Calculations on TiVS<sub>4</sub> [P2/m] with rVV10 yield a D(E) averaged from about 0.2 eV below to about 0.2 eV above E<sub>F</sub> of 0.518 states/eV per atom, a spin polarization near the Fermi level of 66.66 %, an isotropic shear modulus μ (Hill approximation) of 28.16 GPa, a polycrystalline Young's modulus (Hill) of 69.11 GPa, a maximum atom-resolved spin moment of 0.909 μB and a ν<sub>H</sub> of 0.227. With r²SCAN+SOC, we obtain for Sr2Au [Pnnm] (+1.2% biaxial strain in the (010) plane) a D(E) averaged from about 0.2 eV below to about 0.2 eV above E<sub>F</sub> of 0.599 states/eV per atom, a strain-induced change in total energy of 1.018 meV atom⁻¹ and a mean in-plane stress (negative in compression) of 0.312 GPa. Calculations on Hf<sub>4</sub>BN [Cmmm] with r²SCAN yield a D(E) averaged from about 0.2 eV below to about 0.2 eV above E<sub>F</sub> of 0.497 states/eV per atom, a direction-averaged Drude plasma frequency of 3.750 eV and a ρ<sub>0λ</sub> averaged over transport directions of 15.20 10⁻¹⁶ Ω m². With HSE06, we obtain for Pb<sub>2</sub>ZrNbO<sub>6</sub> [R3m] (remark: doubtful: a missing or small moment may come from starting with too little spin, or none) a D(E) averaged from about 0.2 eV below to about 0.2 eV above E<sub>F</sub> of 0.351 states/eV per atom. With optPBE-vdW, we obtain for Ga<sub>2</sub>AlP<sub>2</sub>As [P-3m1] (at 3 GPa) a D(E) averaged from about 0.2 eV below to about 0.2 eV above E<sub>F</sub> of 0.435 states/eV per atom. Calculations on Nb<sub>6</sub>Cu<sub>3</sub>Ag [Amm2] (under biaxial strain of -1.5% in the (010) plane) with SG4 yield a D(E) averaged from about 0.2 eV below to about 0.2 eV above E<sub>F</sub> of 0.602 states/eV per atom. With HLE17, we obtain for MgAuP [P4/nmm] a D(E) averaged from about 0.2 eV below to about 0.2 eV above E<sub>F</sub> of 0.045 states/eV per atom. With WC, we obtain for B1 CdO (under biaxial strain of +1.6% in the (001) plane) a D(E) averaged from about 0.2 eV below to about 0.2 eV above E<sub>F</sub> of 0.195 states/eV per atom and an average electron speed at the Fermi level of 2.285 10⁵ m/s.